Computed values

According to PBEsol+DMFT, IrPd3Ni4Si8 (Cm) has a maximum long-time d-shell magnetic moment in the paramagnetic phase of 0.041 μ_B and a largest instantaneous d-shell magnetic moment of 0.978 μ_B. At the HSE12 level, the (11-20) surface of Hf2AlC MAX phase (P63/mmc) (4.9 Å film) shows a density of states N(E) averaged over approximately EF ± 0.2 eV of 0.399 states/eV per atom. At the PBEsol level, orthorhombic CuSbTe (Pnma) shows a bulk elastic modulus of 53 GPa. At the LDA level, a (010) slab of monoclinic Rb2CaZn2Se4 (C2/m) (8.2 Å thin film) (remark: doubtful: it includes the strain energy of another functional's geometry) shows an E_surf of 0.57 J/m2. At the r2SCAN level, a (100) slab of monoclinic Zr5Ru (C2/m) (15.4 Å thin film) shows a density of states N(E) averaged over approximately EF ± 0.2 eV of 1.159 states/eV per atom. At the r2SCAN level, a (110) slab of L21 ScNi2Ga (4.2 Å thin film) shows a work function of 3.49 eV. At the PBEsol level, Y2Ni4GaGe3 (P-4m2) shows a density of states N(E) averaged over approximately EF ± 0.4 eV of 0.598 states/eV per atom. According to HISS, a (110) slab of tetragonal NbRh4Al5 (P4/mmm) (4.2 Å thin film) (remark: doubtful: the k-mesh, or the interpolation on it, may be too coarse) has a work function of 4.58 eV.